Rb2Y2SnO6 (C2/m) was studied in DFT-r2SCAN, where its computed least direct gap with spin-orbit coupling equals 3.98 eV.

Within r2SCAN+rVV10, C11H14Ag2I3NS2 (P-1) is found to have a computed least direct gap with spin-orbit coupling of 2.13 eV.

AgSbCl4 (C2/c) was studied in r2SCAN+rVV10, where its computed least direct gap with spin-orbit coupling equals 2.80 eV.

AcY2K3Se6 (C2/m) was studied in r2SCAN+rVV10, where its computed least direct gap with spin-orbit coupling equals 2.74 eV.

Within r2SCAN+rVV10, Cs3AuH4 (Imm2) is found to have a computed least direct gap with spin-orbit coupling of 2.23 eV.

BiH3S3O12 (P6_3) was studied in DFT-r2SCAN, where its computed least direct gap with spin-orbit coupling equals 3.94 eV.

Within r2SCAN+rVV10, Li2SnGeBr6 (R3) is found to have a computed least direct gap with spin-orbit coupling of 3.09 eV.

Within r2SCAN+rVV10, SnCdSBr2 (Cmcm) is found to have a computed least direct gap with spin-orbit coupling of 2.58 eV.

Bi3TeBr7 (P3m1) was studied in r2SCAN+rVV10, where its computed least direct gap with spin-orbit coupling equals 1.79 eV.

Within DFT-r2SCAN, CaHg2CdF8 (I-4m2) is found to have a computed least direct gap with spin-orbit coupling of 2.53 eV.

NaLiTeSe3 (P21/m) was studied in r2SCAN+rVV10, where its computed least direct gap with spin-orbit coupling equals 0.91 eV.

Within DFT-r2SCAN, ScHg2RbF8 (P-1) is found to have a computed least direct gap with spin-orbit coupling of 3.21 eV.